Calculated properties

| Formula | Space group | Case | Method | Remark | Electron affinity χ [eV] |
|---|---|---|---|---|---|
| SrCuAs | - | (11-20) surface slab, ~8 Å thick, indexed on the ordered crystal's axes, outermost As replaced by P | PBEsol | - | 2.89 |
| Hg3ZnS4 | - | (010) film, about 8 Å thick (on the ordered crystal's own axes) | HSE06 | - | 4.33 |
| ZnBi<sub>2</sub>F<sub>8</sub> | #12 | (010) slab, 7.3 Å thick layer | r2SCAN | - | 3.05 |
| magnesium metastannate | #161 | (11-20) slab, 10.5 Å thick layer | HSEsol | - | 5.17 |
| CuV2F12 | - | O substituting for F (site 6 of 6) in a sheet, 8.33% O | PBEsol | doubtful | 7.91 |
| In<sub>2</sub>Al<sub>3</sub>P<sub>2</sub>As<sub>3</sub> | #5 | (100) slab, 13.6 Å thick layer | TM | - | 3.43 |
| SnGe<sub>4</sub>S<sub>2</sub>Se<sub>3</sub> | #160 | (11-20) slab, 7.8 Å thick layer | HSE06 | doubtful: the cells may differ in a second way, such as a distortion that only some of them made, so their differences needn't come from the stated change | 3.83 |
| ordered ZnS<sub>0.25</sub>Se<sub>0.75</sub> | #156 | (11-20) slab, 5.9 Å thick layer | PBEsol+D3(BJ) | - | 3.46 |
| PbAt2 | R-3m | sheet, 3 layers | rev-vdW-DF2 | - | 4.18 |
| GaAl3BAs5 | Imm2 | (100) surface, 7.7 Å film | HSEsol | - | 4.33 |
| AgSnInSe<sub>3</sub> | #63 | (110) slab, 11.3 Å thick layer | r2SCAN | - | 4.84 |
| Ba<sub>2</sub>AuP | #160 | (11-20) slab, 6.8 Å thick layer | BEEF-vdW | - | 2.68 |